Simulation summary

Q: What does r2SCAN+rVV10 give for Bi4Ba3 in Fdd2?
A: The volume per atom is 41.5 Å³/atom.

Task: estimate the the study of adsorption in BEEF-vdW (on RPBE's structures) result for the (0001) surface of PtTe in R-3m.
Answer: BEEF-vdW ensemble uncertainty in the O adsorption energy 0.12 eV, BEEF-vdW uncertainty in the adsorption energy of OOH 0.30 eV and BEEF-vdW ensemble uncertainty in the adsorption energy difference between O and OOH 0.20 eV

Task: estimate the r2SCAN+rVV10 result for Cu2ZnSiSe2S2 in C2.
Answer: volume per atom 19.2 Å³/atom

Q: What does r2SCAN+rVV10 give for AlMg2CuTe4 in I-42m?
A: The formation energy per atom is -0.69 eV per atom.

Q: What does DFT-r2SCAN give for SnCu3Pt4 in I4/mmm?
A: The B0 is 205 GPa.

Q: What does DFT-r2SCAN give for the NbCaO4(110) surface in P-1?
A: The non-dissociative H2 adsorption energy with the r2SCAN functional is -0.10 eV.

Task: estimate the r2SCAN+rVV10 result for Al7TaSi16O48 in P1 (without spin polarization).
Answer: formation energy per atom -2.94 eV per atom

Q: What does DFT-r2SCAN give for the MoYN2(10-10) surface in P6_3/mmc?
A: The electron work function is 3.77 eV.

Task: estimate the DFT-r2SCAN result for a C interstitial (C_i) in Pt12Tb2Si7 in P-3 (remark: 4f moments left out).
Answer: binding energy of a single interstitial C atom -2.76 eV, volume occupied by a single inserted C atom 7.2 Å^3 and change in total magnetization of the cell upon insertion of one C atom 0.00 μB

Task: estimate the DFT-r2SCAN result for a neutral vacancy on the N sublattice (v_N) in VBa2N3 in Cmce.
Answer: vacancy-induced change in total magnetic moment 0.00 μB

Q: What does DFT-HSE06 give for Bi3Sr5O in I4/mcm?
A: The theoretical direct gap Eg^dir is 0.13 eV.

Q: What does r2SCAN+rVV10 give for Sn3Se3S in P2_1/m?
A: The calculated density is 5.66 g cm⁻³, the energy relative to competing phases is 34 meV per atom and the cohesive energy Ec is 3.53 eV per atom.

Q: What does DFT-r2SCAN give for the RuYCaSrO6(010) surface in Pc?
A: The surface energy is 1.30 J/m².

Task: estimate the r2SCAN+rVV10 result for the (011) surface of CuInSeS in I212121.
Answer: surface energy 0.61 J/m²

Q: What does DFT-r2SCAN give for Ga5Fe2 in P4/mbm?
A: The magnetic moment per atom is 0.00 μB/atom.

Q: What does DFT (LDA) give for the Ti3Ge(110) surface in I-4?
A: The surface energy is 2.01 J/m².

Task: estimate the r2SCAN+rVV10 result for InZnAgSe3 in C222_1.
Answer: calculated density 5.65 g cm⁻³, energy relative to competing phases 15 meV per atom and cohesive energy Ec 3.19 eV per atom

Task: estimate the DFT-PBEsol result for Zn4Ti in Imma.
Answer: volume per atom 14.3 Å³/atom

Task: estimate the r2SCAN+U result for CaVP2O8 in C2/m.
Answer: calculated density 3.26 g cm⁻³ and energy relative to competing phases -4 meV per atom

Task: estimate the r2SCAN+U result for FeCuPb2Sr2O6 in Pmc2_1.
Answer: calculated density 7.11 g cm⁻³ and energy relative to competing phases 7 meV per atom

Task: estimate the DFT-r2SCAN result for Pb2Pt in I4/mcm.
Answer: volume per atom 23.9 Å³/atom

Task: estimate the DFT-r2SCAN result for cadmium pyrophosphate in P-1.
Answer: formation energy per atom -2.13 eV per atom

Task: estimate the DFT-PBEsol result for the β-yttrium trialuminide(10-11) surface in R-3m.
Answer: electron work function 3.47 eV

Q: What does DFT-r2SCAN give for the Zr6O2N(2-1-11) surface in P-31m?
A: The surface energy is 1.63 J/m².